| formula | symmetry | functional | result |
|---|---|---|---|
| orthorhombic Tb2Te3 | No. 70 | r2SCAN+rVV10 | electron effective mass 0.32 m₀ |
| cubic CrRa2H6 | No. 225 | r2SCAN + spin-orbit coupling | chromium orbital moment m_orb for S ∥ a -0.038 Bohr magnetons |
| tetragonal GaCuSr2O3S | No. 129 | DFT (r2SCAN) | E(VB) − E(VB−1) 0.00 eV |
| CsRa2I5 | Immm | r2SCAN+rVV10 | electron effective mass for density of states calculations 0.85 m₀; effective density of states for electrons at T = 300 K 2e+19 per cm³; spacing of the two lowest CBs 0.15 eV; m_h 11 m₀; hole density-of-states effective mass 9.9 m₀; valence band effective density of states N_v at 300 K 7.8e+20 per cm³ |
| monoclinic VKOBr4 | No. 5 | hybrid DFT (HSE06) | theoretical minimum direct band gap 1.95 eV; theoretical band gap including spin-orbit coupling 1.86 eV |
| Ca2CuZn5 | Cmcm | DFT (r2SCAN) | average Ca Bader charge 1.38 e; average Cu Bader charge -0.81 e; average Zn Bader charge -0.39 e |
| BaPd6Ge4 | P-6m2 | DFT (r2SCAN) | width of the hyperbolic frequency range 0.00 eV; interband ε_2 averaged over 800–2500 nm 42 |
| Rh3Pt7 | C2/m | DFT (r2SCAN) | DOS(E_F) 1.34 per eV per atom |